We ran r²SCAN-D4//ωB97X-D3(BJ) on the reactant complex of the gas-phase abstraction Ir(Me-amd)(CO)2 + H → Ir(CH3NC(CH2)NCH3)(CO)2 + H2 (doublet; Me-amd: N,N'-dimethylacetamidinate) (remark: not checked against measurements) and found that its ΔH(298 K) relative to separated reactants is -148.4 kJ/mol. We ran ωB97M-V//ωB97X-D3(BJ) on the product complex of the gas-phase reaction Mo(N(CH3)2)4 + SiH(NH2)3 → MoH(N(CH3)2)3 + Si(NH2)3(N(CH3)2) (singlet; second reactant: a molecular model of a hydride on nitride; surface modeled: silicon nitride) (remark: not checked against measurements) and found that its ΔH(298 K) relative to separated reactants is -35.7 kJ/mol. We ran r²SCAN-D4//ωB97X-D3(BJ) on the product complex of the gas-phase ligand exchange Sb(N(CH3)2)3 + SiH2Cl2 → Sb(N(CH3)2)2Cl + SiH2ClN(CH3)2 (multiplicity: singlet) (remark: not checked against measurements) and found that its ΔH(298 K) relative to separated reactants is -82.1 kJ/mol. When the pre-reactive complex for the protonolysis reaction Nb(CH₃)₃Cl₂ + CH₃OH → Nb(CH₃O)(CH₃)₃Cl + HCl in the gas phase (multiplicity: singlet) is calculated with PBE0-D3(BJ)//ωB97X-D3(BJ) (remark: not checked against measurements), the ΔH(298 K) relative to separated reactants is -21.2 kJ/mol. When an intermediate in the gas-phase ligand-exchange reaction HfF₄ + Al(N(CH₃)₂)3 → Hf(N(CH₃)₂)F₃ + Al(N(CH₃)₂)2F (singlet state, after bond formation but before bond cleavage) is calculated with PW6B95-D3(BJ)//ωB97X-D3(BJ) (remark: not checked against measurements), the ΔH(298 K) relative to separated reactants is -218.6 kJ/mol. When the reactant complex of the gas-phase ligand exchange Ti(N(CH3)2)4 + SiH2Cl2 → TiH(N(CH3)2)3 + SiHCl2N(CH3)2 (multiplicity: singlet) is calculated with r²SCAN-D4//ωB97X-D3(BJ) (remark: not checked against measurements), the ΔH(298 K) relative to separated reactants is -57.1 kJ/mol. We ran ωB97M-V//ωB97X-D3(BJ) on an intermediate of the gas-phase ligand exchange NbCp(CO)4 + AlH3 → NbH(CO)4 + AlH2Cp (singlet state, after bond formation but before bond cleavage) (remark: not checked against measurements) and found that its ΔH(298 K) relative to separated reactants is 37.0 kJ/mol. When the reactant complex of the gas-phase insertion Ta(CH3)3Cl2 + SiF2 → Ta(SiF2CH3)(CH3)2Cl2 (singlet) is calculated with ωB97M-V//ωB97X-D3(BJ) (remark: not checked against measurements), the ΔH(298 K) relative to separated reactants is -17.4 kJ/mol.